compound & case & theory & remark & final-state energy with products adsorbed, relative to reactants at infinite separation [eV] \\
\hline
Si0.5Ge0.5(100)-(2×1), with one H on each dimer atom & reaction Si-H* + MoO2Cl2 → Si-(MoO2Cl2·H)*, 1.22 nm² cell & rev-vdW-DF2//r²SCAN+rVV10 & not checked against measurements; one random arrangement of the alloy & -0.56 \\